DFT results

Calculations on ordered ZnS0.5Se0.5 in I-42d (+1% equibiaxial strain in (110)) with PBEsol yield an average volume per atom of 21.0 Å3/atom.
Calculations on MoNi6In in P4/mmm with LDA yield a near-Fermi-level density of states (DOS, window half-width ≈ 0.2 eV) of 0.845 states/eV per atom.
With HSE06, we obtain for Sn2Pt2S7Te in Cm (+5.4% shear strain between [001] and [010]) a lowest optical phonon frequency at Γ (imaginary shown as negative) of 71.28 cm-1.
With BEEF-vdW, we obtain for CsRbLi3I5 in Cm an average volume per atom of 39.9 Å3/atom.
Calculations on CsAg2RhF6 in R-3 with r2SCAN yield a lowest optical phonon frequency at Γ (imaginary shown as negative) of 41.08 cm-1, an average ε_∞ of 2.907, a directionally averaged long-wavelength refractive index of 1.705 and a n_e − n_o of -0.021.
Calculations on SbRuO3 in R3c with r2SCAN yield a bulk modulus B_0 of 82 GPa.
With vdW-DF2, we obtain for CsKRb2Mg4Bi4 in I4mm (on the lattice of CsKRb2Mg4Sb4) a calculated band-gap energy of 0.30 eV.
With MACE-MPA-0 (machine-learned potential), we obtain for Hg2Mn2S3Te in Pm (remark: without LO-TO splitting) a highest optical phonon frequency at Γ of 279 cm-1.
With PBEsol, we obtain for LiOsF6 in P312 a calculated band-gap energy of 1.09 eV.
With EAM (force field), we obtain for Au3AgCu2 in P4/mmm a VRH shear modulus G of 36.36 GPa, an isotropic Young's modulus in the Voigt–Reuss–Hill (VRH) scheme of 99.85 GPa, an elastic modulus C11 of 201.2 GPa, an elastic modulus C12 of 93.98 GPa, an elastic modulus C13 of 118.6 GPa and an elastic modulus C33 of 135.1 GPa.
Calculations on TaNi5 in F-43m ([111] axis strained uniaxially by -1.2%) with PET-MAD-S 1.6 (machine-learned potential) yield a lowest optical phonon frequency at Γ (imaginary shown as negative) of 99.76 cm-1.
With HSE06, we obtain for Pd2Au2Zn in I4/mmm a near-Fermi-level density of states (DOS, window half-width ≈ 0.2 eV) of 0.211 states/eV per atom, a VRH shear modulus G of 39.00 GPa, an isotropic Young's modulus in the Voigt–Reuss–Hill (VRH) scheme of 107.7 GPa, an elastic modulus C11 of 186.1 GPa, an elastic modulus C12 of 118.3 GPa and an elastic modulus C13 of 141.9 GPa.
Calculations on InGa2BSb3P in Cm (cell parameters taken from InGa2BAs3P) with PET-OMAD-S (machine-learned potential) (remark: without LO-TO splitting) yield a highest optical phonon frequency at Γ of 683 cm-1.
With rev-vdW-DF2, we obtain for KGaSnS4 in I-4 an electron band mass of 0.44 m0.
Calculations on sodium hexafluorozirconate (Na2ZrF6) in P-31m with r²SCAN+D3(BJ) yield a total (electronic + ionic) dielectric constant of 5.8.
Calculations on In4GeS3 in I4/mmm ([100] axis strained uniaxially by +2%) with r2SCAN (remark: without LO-TO splitting) yield a highest optical phonon frequency at Γ of 216 cm-1.